DFT results

Compound; Space group; experiment; Method; Remark; net magnetization [μ_B/atom]
orthorhombic manganese phosphide; -; saturation moment per atom = 0.65 μB (MnP type, saturation magnetisation); r²SCAN; -; 0.00
Mn2Co13Be3Si2; I4/mmm; -; GGA-PBE; -; 1.10
Mn₂Fe₉Co₉; P4/mmm, #123; -; r²SCAN; -; 2.35
MnTi2Cl6; C2/c; -; r²SCAN+U; -; 0.00
NaMn₂GaO₄; Pc, #7; -; r²SCAN; -; 0.00
CrVO₃; R3m, #160; -; r²SCAN+U; -; 1.00
ZnTh(BO₃)₂; P-42₁m, #113; -; DFT-LDA; -; 0.00
LiSrFeAs₂; P3m1, #156; -; r²SCAN; -; 0.00
Mn₂Ni₃Ge; P4/nmm, #129; -; r²SCAN; -; 1.56
LaCoO₂F; P4/mmm, #123; -; r²SCAN; -; 0.00
Ba3Fe2O5F2; I4/mmm; -; r²SCAN; -; 0.00
Cr₂Al; I4/mmm, #139; -; r²SCAN; -; 0.00
Ba₂AlF₇; P4₂/m, #84; -; GGA-PBE; -; 0.00
manganese monochloride; Pm-3m, #221; -; r²SCAN+U+rVV10; -; 0.00
zinc tetracyanoplatinate; P4₂/mcm, #132; -; r²SCAN; -; 0.00
Mn₆Co₄Al₅; I4/mmm, #139; -; r²SCAN; the magnetic order is undecided; 0.00
cubic perovskite cesium manganese chloride; -; -; r²SCAN+U+rVV10; -; 0.00
ZrCuSiAs-type LaMnAsO; -; -; r²SCAN+rVV10; -; 0.00
CuAu-I-type MnPd; -; -; r²SCAN; -; 0.00
MnFe₆PtN₂; P4/mmm, #123; -; r²SCAN; -; 2.04
dicobalt boride; I4/mcm, #140; saturation moment per atom = 0.507 μB (Al2Cu type, bulk magnetic measurements); r²SCAN; -; 0.89
lithium iron(III) oxide; P-4n2, #118; -; r²SCAN+U; -; 0.00
MnFeO₂; Cc, #9; -; r²SCAN; -; 0.25
BABF; P-62c, #190; -; r²SCAN; -; 0.00
Ni2MnAl; Fm-3m; -; GGA-PBE; -; 1.03
K2MnTe2; Ibam; -; r²SCAN; -; 0.00
Ba2InO3Br; P4/nmm; -; r²SCAN; -; 0.00
manganese arsenide; F-43m, #216; MnAs (NiAs type, P63/mmc): saturation moment per atom = 1.7 μB (extrapolated to 0 K, magnetization); r²SCAN; -; 2.00
copper cobaltite; I4₁/amd, #141; -; r²SCAN; -; 0.00
NaMn₂FeO₄; I-42m, #121; -; r²SCAN; -; 0.62
9R hexagonal perovskite CsCoF₃; -; -; r²SCAN; -; 0.00
ThMnSiO; P4/nmm, #129; -; r²SCAN; -; 0.00